{"formula": "Ta(110) on Sc2O3(110) (bixbyite structure)", "xc": "r2SCAN+rVV10 with HSE06 band edges", "n-type SBH [eV]": 1.53}
{"formula": "P21/m MoTe2(001) on I41/amd YVO4(100)", "xc": "r2SCAN+rVV10 with HSE06 band edges", "remark": "this method failed a lab check: a barrier's change between two metals on one substrate", "n-type SBH [eV]": 0.877, "p-type SBH [eV]": 3.58}
{"formula": "tetragonal HfSiS(001)/cubic MgAl2O4(100)", "xc": "r2SCAN+rVV10 with HSE06 band edges", "remark": "this method failed a lab check: a barrier's change between two metals on one substrate", "n-type SBH [eV]": 1.66, "p-type SBH [eV]": 5.61}
{"formula": "cubic Mo(111)/orthorhombic Sb2Se3(100)", "xc": "r2SCAN+rVV10 with HSE06 band edges", "remark": "this method failed a lab check: a barrier's change between two metals on one substrate", "n-type SBH [eV]": 0.816, "p-type SBH [eV]": 0.525}
{"formula": "NiAs deposited on InGaAs2(110)", "xc": "r2SCAN with HSE06 band edges", "remark": "this method failed a lab check: a barrier's change between two contacts on one III–V crystal; this method failed a lab check: a barrier's change between two nitrides or other such compounds on Si or Ge", "n-type SBH [eV]": -0.0617, "p-type SBH [eV]": 0.581}
{"formula": "hexagonal PdTe(10-10)/rhombohedral CdCl2(0001)", "xc": "r2SCAN+rVV10 with HSE06 band edges", "remark": "this method failed a lab check: a barrier's change between two metals on one substrate", "n-type SBH [eV]": 0.949, "p-type SBH [eV]": 3.91}
{"formula": "hexagonal Ru(10-11)/orthorhombic AlGaN2(100) [wurtzite (11-20)]", "xc": "r2SCAN+rVV10 with HSE06 band edges", "remark": "this method failed a lab check: a barrier's change between two metals on one substrate", "n-type SBH [eV]": 2.02, "p-type SBH [eV]": 2.36}
{"formula": "Fm-3m NdSb(100) on P42/mnm SnO2(100)", "xc": "r2SCAN+rVV10 with HSE06 band edges", "remark": "this method failed a lab check: a barrier's change between two metals on one substrate; 4f levels left out", "n-type SBH [eV]": -0.569, "p-type SBH [eV]": 3.42}
{"formula": "tetragonal Mo2N(100)/orthorhombic AgCuS(010)", "xc": "r2SCAN+rVV10 with HSE06 band edges", "remark": "this method failed a lab check: a barrier's change between two metals on one substrate", "n-type SBH [eV]": 0.711, "p-type SBH [eV]": 0.418}
{"formula": "ML ZrNCl in contact with Ti(0001)", "xc": "r2SCAN+rVV10 with HSE06 band edges", "remark": "the sheet didn't stay whole; this method failed a lab check: a barrier's change between two contacts, against spectra", "n-type SBH [eV]": -0.327, "p-type SBH [eV]": 3.21}
{"formula": "monolayer MoS2 on Ni(100)", "xc": "r2SCAN+rVV10 with HSE06 band edges", "remark": "this method failed a lab check: a barrier's change between two contacts, against spectra", "n-type SBH [eV]": 0.806, "p-type SBH [eV]": 1.27}
{"formula": "Fm-3m TiN(100) on F-43m AlSb(110)", "xc": "r2SCAN+rVV10 with HSE06 band edges", "remark": "this method failed a lab check: a barrier's change between two metals on one substrate", "n-type SBH [eV]": 1.02, "p-type SBH [eV]": 0.538}
{"formula": "rhombohedral PdCoO2(01-15)/cubic BaTe(100)", "xc": "r2SCAN+rVV10 with HSE06 band edges", "remark": "this method failed a lab check: a barrier's change between two metals on one substrate", "n-type SBH [eV]": 0.882, "p-type SBH [eV]": 1.16}
{"formula": "hexagonal Ti3Al(0001)/trigonal MgBr2(0001)", "xc": "r2SCAN+rVV10 with HSE06 band edges", "remark": "this method failed a lab check: a barrier's change between two metals on one substrate", "n-type SBH [eV]": 0.915, "p-type SBH [eV]": 4.54}
{"formula": "tetragonal TiAl3(001)/cubic ZnRh2O4(100)", "xc": "r2SCAN+rVV10 with HSE06 band edges", "remark": "this method failed a lab check: a barrier's change between two metals on one substrate", "n-type SBH [eV]": 1.34, "p-type SBH [eV]": 1.59}
{"formula": "cubic Mo(110)/cubic ZnAl2O4(110)", "xc": "r2SCAN+rVV10 with HSE06 band edges", "remark": "this method failed a lab check: a barrier's change between two metals on one substrate", "n-type SBH [eV]": 2.29, "p-type SBH [eV]": 3.74}
{"formula": "PtSi on InGaAs2(110)", "xc": "r2SCAN with HSE06 band edges", "remark": "this method failed a lab check: a barrier's change between two contacts on one III–V crystal; this method failed a lab check: a barrier's change between two nitrides or other such compounds on Si or Ge", "n-type SBH [eV]": -0.0453, "p-type SBH [eV]": 0.564}
{"formula": "cubic Ir(100)/cubic NaBr(100)", "xc": "r2SCAN+rVV10 with HSE06 band edges", "remark": "this method failed a lab check: a barrier's change between two metals on one substrate", "n-type SBH [eV]": 1.99, "p-type SBH [eV]": 3.35}
{"formula": "Fm-3m Al(100) on Imma Zn2SnO4(001) [spinel (100)]", "xc": "r2SCAN+rVV10 with HSE06 band edges", "remark": "this method failed a lab check: a barrier's change between two metals on one substrate", "n-type SBH [eV]": -0.0522, "p-type SBH [eV]": 2.87}
{"formula": "cubic PrPt2(110)/cubic Si(110)", "xc": "r2SCAN+rVV10 with HSE06 band edges", "remark": "this method failed a lab check: a barrier's change between two metals on one substrate; 4f levels left out", "n-type SBH [eV]": 0.538, "p-type SBH [eV]": 0.578}
{"formula": "Ga deposited on Si(100)", "xc": "r2SCAN with HSE06 band edges", "n-type SBH [eV]": 0.752, "p-type SBH [eV]": 0.367, "observed": "Ga on Si: Schottky barrier for electrons = 0.72 eV (C-V)"}
{"formula": "Sn deposited on InAs(100)", "xc": "r2SCAN with HSE06 band edges", "remark": "this method failed a lab check: a barrier's change between two contacts on one III–V crystal; this method failed a lab check: a barrier's change between two nitrides or other such compounds on Si or Ge", "n-type SBH [eV]": -0.759, "p-type SBH [eV]": 1.01}
{"formula": "ML PtTe2 in contact with Mg(0001)", "xc": "r2SCAN+rVV10 with HSE06 band edges", "remark": "this method failed a lab check: a barrier's change between two contacts, against spectra", "n-type SBH [eV]": 0.845, "p-type SBH [eV]": -0.194}
{"formula": "cubic Fe(110)/hexagonal BN(0001)", "xc": "r2SCAN+rVV10 with HSE06 band edges", "remark": "this method failed a lab check: a barrier's change between two metals on one substrate", "n-type SBH [eV]": 2.48, "p-type SBH [eV]": 3.04}
{"formula": "hexagonal Pt2B(0001)/cubic Si(111), coincidence cell 2", "xc": "r2SCAN+rVV10 with HSE06 band edges", "remark": "this method failed a lab check: a barrier's change between two metals on one substrate", "n-type SBH [eV]": 0.940, "p-type SBH [eV]": 0.176}
{"formula": "Eu on GaP(110)", "xc": "r2SCAN with HSE06 band edges", "remark": "this method failed a lab check: a barrier's change between two contacts on one III–V crystal; this method failed a lab check: a barrier's change between two nitrides or other such compounds on Si or Ge", "n-type SBH [eV]": 1.20, "p-type SBH [eV]": 1.03}
{"formula": "cubic LaBi(100)/cubic Li3Sb(100), coincidence cell 3", "xc": "r2SCAN+rVV10 with HSE06 band edges", "remark": "this method failed a lab check: a barrier's change between two metals on one substrate", "n-type SBH [eV]": 1.11, "p-type SBH [eV]": -0.0812}
{"formula": "W deposited on InAs(110)", "xc": "r2SCAN with HSE06 band edges", "remark": "this method failed a lab check: a barrier's change between two contacts on one III–V crystal; this method failed a lab check: a barrier's change between two nitrides or other such compounds on Si or Ge", "n-type SBH [eV]": -0.304, "p-type SBH [eV]": 0.553}
{"formula": "cubic ScNi2(111)/hexagonal CdBr2(0001) [4H polytype], coincidence cell 2", "xc": "r2SCAN+rVV10 with HSE06 band edges", "remark": "this method failed a lab check: a barrier's change between two metals on one substrate", "n-type SBH [eV]": 0.114, "p-type SBH [eV]": 3.77}
{"formula": "Zr5Si3 deposited on CdS(0001)", "xc": "r2SCAN with HSE06 band edges", "remark": "this method failed a lab check: a barrier's change between two contacts on one III–V crystal; this method failed a lab check: a barrier's change between two nitrides or other such compounds on Si or Ge", "n-type SBH [eV]": -0.592, "p-type SBH [eV]": 2.76}
{"formula": "Pm-3n Nb3Te(111) on P21/m V2O5(001)", "xc": "r2SCAN+rVV10 with HSE06 band edges", "remark": "this method failed a lab check: a barrier's change between two metals on one substrate", "n-type SBH [eV]": 0.263, "p-type SBH [eV]": 2.57}
{"formula": "cubic Co(111)/rhombohedral B(10-11)", "xc": "r2SCAN+rVV10 with HSE06 band edges", "remark": "this method failed a lab check: a barrier's change between two metals on one substrate", "n-type SBH [eV]": 1.62, "p-type SBH [eV]": 0.428}